Computed values

Compound; Symmetry; Case; Method; Remark; Energy of substitution [eV]
rhombohedral Ag3SbSe3; R-3; bismuth substitutional on antimony, 1-in-4 replacement; DFT (PBEsol); -; -0.32
tetragonal germanium disulfide; I-42d; manganese substitutional on germanium, 1-in-10 replacement; mBEEF; doubtful: it includes the strain energy of another functional's geometry; 0.73
orthorhombic Na3PuO4; Fmmm; cerium substitutional on plutonium, 1-in-4 replacement; DFT (PBEsol); -; 0.24
T′-lanthanum cuprate; I4/mmm; silicon substitutional on copper, 1-in-5 replacement; optPBE-vdW; doubtful: it includes the strain energy of another functional's geometry; -4.32
cubic ZrCo4Au; F-43m; platinum substitutional on cobalt, 1-in-16 replacement; r2SCAN+rVV10; -; -0.86
D019 MoIr3; -; lutetium substitutional on molybdenum, 1-in-6 replacement; HSE06 hybrid DFT; -; -1.21
triclinic Cd3Zn3S5Se; P1; aluminum substitutional on zinc (site 1 of 3), 1-in-6 replacement; DFT (PBEsol); -; 0.65
tetragonal Sr2Ni4SnAs3; P-4m2; bismuth substitutional on tin, 1-in-4 replacement; r2SCAN-L; doubtful: it includes the strain energy of another functional's geometry; 0.58
trigonal MgHg2Zn3Te6; P3m1; cadmium substitutional on mercury (site 2 of 2), 1-in-8 replacement; r2SCAN meta-GGA; -; -0.75
rhombohedral Sc4Rh2CoZn; R-3m; silver substitutional on rhodium, 1-in-8 replacement; r2SCAN meta-GGA; -; 1.62
tetragonal MgZnSn2As4; I-4; silicon substitutional on arsenic, 1-in-16 replacement; HSE06 hybrid DFT; doubtful: it includes the strain energy of another functional's geometry; 2.04
trigonal AlSiCN; P3m1; vanadium substitutional on silicon, 1-in-18 replacement; r2SCAN+D3(BJ)-ATM; doubtful: it includes the strain energy of another functional's geometry; 2.09